First-principles data

## GaBN2 [#156]
PET-MAD-S 1.6 (machine-learned potential) results
atomic volume: 9 Å³ per atom

## Ga13C2 [#166]
PET-OMat-S (machine-learned potential) results
atomic volume: 20 Å³ per atom